Simulation summary

We ran PBEsol on InAg2Ta (space group P4mm) and found that its elastic stiffness c13 is 109.9 GPa, its elastic stiffness c33 is 160.5 GPa, its elastic stiffness c44 is 61.29 GPa, its direction-averaged Drude plasma frequency is 4.667 eV, its free-carrier plasma energy in the ab plane is 5.009 eV and its unscreened plasma frequency along c is 3.894 eV. When AlIn3As2Sb2 (space group P3m1) (+1% uniaxial strain along [0001]) is calculated with PBEsol, the ΔE vs. the undeformed cell is 0.825 meV per atom and the stress along the uniaxial loading direction (positive for tension) is 0.885 GPa. When Mg2Sr3BaP4 (space group Cm) is calculated with PBEsol, the ε_s is 15.8. We ran LDA on ordered MgAs0.5P3.5 (space group P1) and found that its volume is 19.5 Å³/atom. We ran HSE06 on WV3 (space group Cmcm) (remark: doubtful: this method may have relaxed the cell to another structure than the given one) and found that its density of electronic states g(E) within roughly 0.2 eV on either side of the Fermi level is 0.821 states/eV per atom. We ran PBEsol on V2ScYO8 (space group I-4) (+1.5% biaxial strain in the (001) plane) and found that its ε_s is 24.6. When Rb4AuBr3 (space group Cmmm) is calculated with r2SCAN (remark: without LO-TO splitting), the maximum zone-center phonon frequency (no LO-TO splitting) is 92 cm^-1. When CdPdInBa (space group R3m) is calculated with GAM, the density of electronic states g(E) within roughly 0.2 eV on either side of the Fermi level is 0.696 states/eV per atom and the average electron speed at the Fermi level is 4.432 10⁵ m/s.